DFT results

Within PBE+D3(BJ), a 2D sheet of ordered GaTeCl0.5I0.5 in P2/m (N = 2 layers) is found to have a direction-averaged hole mass mh (harmonic mean) of 0.385 m₀.
ordered Sn0.5Si0.125Ge0.375O2 in Immm was studied in r2SCAN+rVV10, where its direction-averaged hole mass mh (harmonic mean) equals 1.369 m₀ and its enthalpy of mixing ΔH_mix from the Cmmm end members SnGeO4 and SnSiO4 equals 2.678 meV per atom.
Within GLLB-SC, a 2D sheet of ordered Sn0.5Ge0.5Se in P21/m (N = 2 layers) is found to have a direction-averaged hole mass mh (harmonic mean) of 0.331 m₀.
Pb3S2Se in Immm was studied in DFT-LDA (remark: doubtful: the gap is so narrow that the bands may be inverted), where its direction-averaged hole mass mh (harmonic mean) equals 0.091 m₀.
Within DFT (PBE), ordered YIn0.5Ga0.5AlN3 in P1 is found to have a direction-averaged hole mass mh (harmonic mean) of 1.563 m₀, a Voigt–Reuss–Hill shear modulus of 58.61 GPa, a VRH Young's modulus of 155.1 GPa, a highest phonon frequency at q = 0 for the cell used in the calculation of 677.6 cm^-1, an enthalpy of mixing ΔH_mix from the Cm end members YGaAlN3 and YInAlN3 of -1.492 meV per atom and a polycrystalline Poisson's ratio ν (Hill average) of 0.323.
Within r2SCAN+rVV10, Bi2Sb2S3TeSe2 in Pm is found to have a direction-averaged hole mass mh (harmonic mean) of 0.518 m₀.
Within DFT (PBE), Li8SiGeO8 in Amm2 (remark: doubtful) is found to have a direction-averaged hole mass mh (harmonic mean) of 2.999 m₀.
hafnium zirconium sulfide (Hf2ZrS6) in C2/m was studied in DFT (PBE), where its direction-averaged hole mass mh (harmonic mean) equals 0.661 m₀.
Sr6N2BiSb in Fm-3m was studied in DFT (PBEsol) (remark: doubtful: the gap is so narrow that the bands may be inverted), where its direction-averaged hole mass mh (harmonic mean) equals 0.148 m₀.
ordered YSc0.5In0.25Ga0.25N2 in Cm was studied in DFT (PBE), where its direction-averaged hole mass mh (harmonic mean) equals 0.576 m₀.
Within DFT (PBE), SrPbS2O6 in Pm is found to have a direction-averaged hole mass mh (harmonic mean) of 1.576 m₀, a Voigt–Reuss–Hill shear modulus of 23.27 GPa, a VRH Young's modulus of 60.67 GPa, a highest phonon frequency at q = 0 for the cell used in the calculation of 899.2 cm^-1, an enthalpy of mixing ΔH_mix from the P21/m end members PbSO3 and SrSO3 of 0.398 meV per atom and a polycrystalline Poisson's ratio ν (Hill average) of 0.303.
A 2D sheet of ordered ZrSe1.5S0.5 in Cm (N = 2 layers) was studied in PBE+D3(BJ), where its direction-averaged hole mass mh (harmonic mean) equals 0.187 m₀.
Within r2SCAN meta-GGA, MgCdZn6O8 in Cm is found to have a direction-averaged hole mass mh (harmonic mean) of 0.651 m₀ and an enthalpy of mixing ΔH_mix from the Pm end members MgZn3O4 and CdZn3O4 of 3.326 meV per atom.
Within DFT (PBE), K2MgH2F2 in I4/mmm (remark: doubtful) is found to have a direction-averaged hole mass mh (harmonic mean) of 2.577 m₀.
Li2CdGeO4 in C2221 was studied in DFT-LDA (remark: doubtful), where its direction-averaged hole mass mh (harmonic mean) equals 2.778 m₀.
Within GLLB-SC, Si2SeS3 in C2 is found to have a direction-averaged hole mass mh (harmonic mean) of 1.504 m₀.
Within DFT (PBEsol), gallium yttrium aluminum nitride (GaYAlN3) in C2/m is found to have a direction-averaged hole mass mh (harmonic mean) of 0.654 m₀.
Within optB88-vdW, SnGeSi10 in Pm (remark: doubtful: the gap is so narrow that the bands may be inverted) is found to have a direction-averaged hole mass mh (harmonic mean) of 0.208 m₀.
Within revTPSS, Bi4SeS4Te in Cm is found to have a direction-averaged hole mass mh (harmonic mean) of 0.240 m₀.
A 2D sheet of ordered Cd0.5Mg0.5Cl2 in C2/m (N = 2 layers) was studied in PBEsol+D3(BJ) (remark: doubtful), where its direction-averaged hole mass mh (harmonic mean) equals 1.832 m₀.
Within PBE+D3(BJ), a 2D sheet of Bi2Sb4Se6Te3 in C2/m (N = 2 layers) is found to have a direction-averaged hole mass mh (harmonic mean) of 0.341 m₀.
Zn6P3IBr2 in P31m was studied in DFT-LDA (remark: doubtful: the gap is so narrow that the bands may be inverted), where its direction-averaged hole mass mh (harmonic mean) equals 0.240 m₀.
Within optB88-vdW, TiSi3O8 in P3m1 is found to have a direction-averaged hole mass mh (harmonic mean) of 1.458 m₀.
ordered PbS0.6Se0.2Te0.2 in R3m was studied in r2SCAN meta-GGA (remark: doubtful), where its direction-averaged hole mass mh (harmonic mean) equals 0.131 m₀.
ordered Mg0.5Cd0.5S0.5Te0.375Se0.125 in Imm2 was studied in DFT (PBEsol), where its direction-averaged hole mass mh (harmonic mean) equals 0.354 m₀ and its enthalpy of mixing ΔH_mix from the Pmm2 end members MgCdSSe and MgCdSTe equals 5.318 meV per atom.
Within mBJ, HfSn3Ge2Si2O16 in C2 (remark: doubtful) is found to have a direction-averaged hole mass mh (harmonic mean) of 7.779 m₀.
Within RPBE+D3, Bi2S2Se in P2/m is found to have a direction-averaged hole mass mh (harmonic mean) of 0.367 m₀.
Within r2SCAN+D3(BJ), a sheet of beta-GaSe in P63/mmc (3 layers) is found to have a direction-averaged hole mass mh (harmonic mean) of 2.712 m₀.
Within DFT (PBE), YInAlGaO6 in R3 is found to have a direction-averaged hole mass mh (harmonic mean) of 1.876 m₀.
Within r2SCAN meta-GGA, indium aluminum oxide (InAlO3) in R3m (remark: doubtful) is found to have a direction-averaged hole mass mh (harmonic mean) of 1.540 m₀.
Within DFT (PBEsol), ordered Mg0.5Cd0.25Zn0.25S in Pm is found to have a direction-averaged hole mass mh (harmonic mean) of 0.650 m₀, a Voigt–Reuss–Hill shear modulus of 20.04 GPa, a VRH Young's modulus of 54.34 GPa, a highest phonon frequency at q = 0 for the cell used in the calculation of 356.0 cm^-1, a polycrystalline Poisson's ratio ν (Hill average) of 0.355 and a longitudinal wave velocity of the polycrystalline aggregate of 5.197 km s⁻¹.
Within DFT (PBE), ordered W0.75Mo0.25Se1.5Te0.5 in Pm is found to have a direction-averaged hole mass mh (harmonic mean) of 1.037 m₀.